Computed values

With PBEsol on HSE06 geometries, we obtain for the Y-C pair (Y_Al–C_O) in α-Al2O3 (charge 0, spin 1, about C1 symmetry, nucleus: O with 3 Al at 1.83 to 2.02 Å and 1 Y at 2.26 Å, 2.69 Å from the atom with the most spin) a ¹⁷O hyperfine coupling (A_xx + A_yy + A_zz)/3 of -10.9 MHz, a ¹⁷O dipolar hyperfine coupling T (A∥ = a_iso + 2T) of -4.87 MHz, an eQV_zz/h at the ¹⁷O nucleus of 2.59 MHz and a net spin within the atom's Voronoi cell of 0.060 electrons. Calculations on S on O's site next to Sn on Si's site in alpha-quartz SiO2 [P3221] (charge -1, spin 1/2, about C1 symmetry, nucleus: O with 1 Si at 1.57 Å and 1 Sn at 2.00 Å, 2.0 Å from the atom with the most spin) with HSE yield a ¹⁷O hyperfine coupling (A_xx + A_yy + A_zz)/3 of -16.4 MHz, a ¹⁷O dipolar hyperfine coupling T (A∥ = a_iso + 2T) of -1.54 MHz, an eQV_zz/h at the ¹⁷O nucleus of -5.04 MHz, a quadrupolar asymmetry parameter η_Q of 0.41, a net spin within the atom's Voronoi cell of 0.009 electrons and a net s-electron spin within the atom's projector augmented-wave sphere of 0.002 electrons.